DFT results

compound & symmetry & theory & energy relative to the composition-weighted average of Ca₆SSe₃Te₂ and Sr₆SSe₃Te₂ in their C2/m forms [meV per atom] \\
\hline
monoclinic Ca₅SrSSe₃Te₂ & Cm, no. 8 & GGA-PBEsol & 13.29 \\